First-principles data

compound  space group  system  theory  remark  result
α-Al$_{2}$O$_{3}$  -  substitutional indium impurity at the aluminum site, charge +1, spin 1/2, about C1 symmetry, nucleus: O with 3 Al at 1.86 to 2.06 Å and 1 In at 2.37 Å, with the most spin  DD-PBE0 on HSE06 geometries  -  isotropic hyperfine parameter a for ¹⁷O -53.3 MHz; A$_{dip}$(¹⁷O) (A∥ = A$_{iso}$ + 2A_dip) -89.3 MHz; ¹⁷O nuclear quadrupole coupling e²Qq/h -9.89 MHz; Voronoi spin population of the atom 0.554 electrons
monoclinic HfO2  P21/c  Ti on Hf's site, charge -1, spin 1/2, about C1 symmetry, nucleus: O with 3 Hf at 2.11 to 2.21 Å and 1 Ti at 2.19 Å, 2.19 Å from the atom with the most spin  DD-PBE0 on HSE06 geometries  -  isotropic hyperfine parameter a for ¹⁷O 1.52 MHz; A$_{dip}$(¹⁷O) (A∥ = A$_{iso}$ + 2A_dip) -2.02 MHz; ¹⁷O nuclear quadrupole coupling e²Qq/h 0.66 MHz; Voronoi spin population of the atom 0.015 electrons
low quartz (SiO$_{2}$)  -  pair made of a silicon-site vacancy and a substitutional fluorine impurity at the oxygen site, charge -2, spin 1/2, about C1 symmetry, nucleus: O with 1 Si at 1.60 Å, with the most spin  HSE06  HSE06, which gave the structure, may spread the hole too far  isotropic hyperfine parameter a for ¹⁷O -73.5 MHz; A$_{dip}$(¹⁷O) (A∥ = A$_{iso}$ + 2A_dip) -99.5 MHz; ¹⁷O nuclear quadrupole coupling e²Qq/h -10.2 MHz; EFG asymmetry parameter η 0.62; Voronoi spin population of the atom 0.645 electrons; s contribution to the site's PAW-sphere spin magnetisation 0.013 electrons